Calculated properties

| Crystal | Space group | Case | Functional | Remark | Defect formation energy [eV] |
|---|---|---|---|---|---|
| GeSiO4 | C222_1, no. 20 | neutral antisite silicon on the germanium sublattice, 24-atom supercell, referenced to the pure elements | MACE-MPA-0 (machine-learned potential) | - | -3.6 |
| MoRu2Ir2Al4 | P3m1 | neutral Ru-on-Ir antisite (next to 7 Al and 1 Ru), 36-atom cell, from the pure elements | DFT-PBEsol | - | 1.2 |
| NbWS3Se | P3m1, no. 156 | neutral antisite sulfur on the tungsten sublattice, 24-atom supercell, referenced to the pure elements | PET-MAD-S 1.6 (machine-learned potential) | doubtful: it includes the strain energy of another functional's geometry | 5.8 |
| Hg3Zn3Se3Te2S | P31m, no. 157 | neutral mercury self-interstitial, 36-atom supercell, referenced to the pure elements | DFT-PBE | - | 1.5 |